First-principles data

orthorhombic Ge2MoSi4W2(010) surface (Imm2, orthorhombic), 9.8 Å thick by SevenNet-l3i5 (machine-learned potential) => surface energy 2.07 J/m2
cubic AgSn2 (Fm-3m, cubic), aluminum replacing tin (Al_{Sn}), site fraction 1/16 by DFT (PBEsol) (remark: doubtful) => density of states within about 0.4 eV of the Fermi level 0.473 states/eV per atom
tetragonal BLaNNi(001) surface (P4/nmm, tetragonal), 7.5 Å thick by DFT (PBEsol) => density of states within about 0.2 eV of the Fermi level 0.537 states/eV per atom
tetragonal BaIn4Si3 (P4/mmm, tetragonal) by LDA (VWN) => density of states within about 0.4 eV of the Fermi level 0.493 states/eV per atom
monoclinic Ge2NiPd (P21/m, monoclinic) by PET-OMat-S (machine-learned potential) => shear modulus (Hill average) 44.71 GPa, Young's modulus (Hill average) 119.7 GPa
D019 Fe3Ga (P63/mmc), (0001) surface, 6.2 Å film by DFT (PBE) => density of states within about 0.2 eV of the Fermi level 0.979 states/eV per atom, spin polarisation near the Fermi level -24.97 %, largest spin moment on one atom 2.265 μB
Heusler Ag2InLi, neutral indium vacancy (V_{In}), pure-element reservoirs, 32-atom supercell by DFT (PBEsol) => defect formation energy 1.60 eV
monoclinic C6Ti5W(100) surface (C2/m, monoclinic), 19.2 Å thick by DFT-LDA => work function 4.38 eV